First-principles data

Al0.625Ga0.375As0.3125P0.6875/Al0.625Ga0.375As on AlAs0.125P0.875(001) by HSE06 with spin–orbit coupling -> conduction band discontinuity ΔE$_{c}$ (positive if higher in Al$_{0.625}$Ga$_{0.375}$As) 0.085 eV, valence band discontinuity ΔE$_{v}$ (positive if higher in Al$_{0.625}$Ga$_{0.375}$As$_{0.3125}$P$_{0.6875}$) -0.443 eV, calculated band gap E$_{g}$ of Al$_{0.625}$Ga$_{0.375}$As$_{0.3125}$P$_{0.6875}$ 2.044 eV, calculated band gap E$_{g}$ of Al$_{0.625}$Ga$_{0.375}$As 1.686 eV
K$_{0.5}$Na$_{0.5}$Ta$_{0.5}$Nb$_{0.5}$O$_{3}$/Ag$_{0.5}$K$_{0.5}$TaO$_{3}$ heterojunction (substrate: SrTiO$_{3}$(001)) by a dielectric-dependent hybrid with spin–orbit coupling (remark: this method failed a lab check: barrier for electrons) -> conduction band discontinuity ΔE$_{c}$ (positive if higher in Ag0.5K0.5TaO3) 0.309 eV
Zn$_{0.875}$Mg$_{0.125}$O/Mg$_{0.125}$Cd$_{0.125}$Zn$_{0.75}$O heterojunction (substrate: ZnO(0001)) by HSE06 with spin–orbit coupling -> conduction band discontinuity ΔE$_{c}$ (positive if higher in Mg$_{0.125}$Cd$_{0.125}$Zn$_{0.75}$O) -0.312 eV, calculated band gap E$_{g}$ of Zn0.875Mg0.125O 2.743 eV, calculated band gap E$_{g}$ of Mg$_{0.125}$Cd$_{0.125}$Zn$_{0.75}$O 2.399 eV
Ga$_{0.3125}$Al$_{0.6875}$P/GaAs heterojunction (substrate: AlAs$_{0.4375}$P$_{0.5625}$(001)) by HSE06 with spin–orbit coupling -> conduction band discontinuity ΔE$_{c}$ (positive if higher in GaAs) 0.288 eV, valence band discontinuity ΔE$_{v}$ (positive if higher in Ga0.3125Al0.6875P) -0.929 eV, calculated band gap E$_{g}$ of Ga0.3125Al0.6875P 2.041 eV, calculated band gap E$_{g}$ of GaAs 1.400 eV
In0.75Al0.25As/AlSb on GaSb(001) by HSE06 with spin–orbit coupling -> conduction band discontinuity ΔE$_{c}$ (positive if higher in AlSb) 1.087 eV, valence band discontinuity ΔE$_{v}$ (positive if higher in In$_{0.75}$Al$_{0.25}$As) -0.262 eV, calculated band gap E$_{g}$ of In$_{0.75}$Al$_{0.25}$As 0.631 eV, calculated band gap E$_{g}$ of AlSb 1.456 eV
InP/Al$_{0.125}$In$_{0.875}$As heterojunction (substrate: InP(110)) by HSE06 with spin–orbit coupling -> conduction band discontinuity ΔE$_{c}$ (positive if higher in Al0.125In0.875As) -0.224 eV, valence band discontinuity ΔE$_{v}$ (positive if higher in InP) -0.536 eV, calculated band gap E$_{g}$ of InP 1.384 eV, calculated band gap E$_{g}$ of Al0.125In0.875As 0.625 eV
In$_{0.1875}$Al$_{0.25}$Ga$_{0.5625}$As/In$_{0.1875}$Al$_{0.625}$Ga$_{0.1875}$P heterojunction (substrate: GaAs(001)) by HSE06 with spin–orbit coupling -> conduction band discontinuity ΔE$_{c}$ (positive if higher in In$_{0.1875}$Al$_{0.625}$Ga$_{0.1875}$P) -0.118 eV, valence band discontinuity ΔE$_{v}$ (positive if higher in In$_{0.1875}$Al$_{0.25}$Ga$_{0.5625}$As) 0.690 eV, calculated band gap E$_{g}$ of In$_{0.1875}$Al$_{0.25}$Ga$_{0.5625}$As 1.429 eV, calculated band gap E$_{g}$ of In$_{0.1875}$Al$_{0.625}$Ga$_{0.1875}$P 2.001 eV
In0.8125Al0.1875As0.75P0.25/In0.8125Ga0.1875P on InP(001) by HSE06 with spin–orbit coupling -> conduction band discontinuity ΔE$_{c}$ (positive if higher in In$_{0.8125}$Ga$_{0.1875}$P) 0.154 eV, valence band discontinuity ΔE$_{v}$ (positive if higher in In$_{0.8125}$Al$_{0.1875}$As$_{0.75}$P$_{0.25}$) 0.228 eV, calculated band gap E$_{g}$ of In$_{0.8125}$Al$_{0.1875}$As$_{0.75}$P$_{0.25}$ 0.986 eV, calculated band gap E$_{g}$ of In$_{0.8125}$Ga$_{0.1875}$P 1.368 eV